gaseous SiCl3(hfac)⁻ (doublet, anion of: trichloro(hexafluoroacetylacetonato)silane) was studied in ωB97X-D3(BJ), where its Hirshfeld spin population of the hexafluoroacetylacetonate ligand equals 0.97.